First-principles data

the reaction H2O2* → OOH* + H* on Rh(111) precovered with 9.9 CO per nm², 1.01 nm² cell by r²SCAN+rVV10//rev-vdW-DF2 (remark: not checked against measurements; an adsorbed state may be short-lived; the slab's lower magnetic state isn't used) → reaction energy E_rxn, non-interacting separate adsorbates 0.32 eV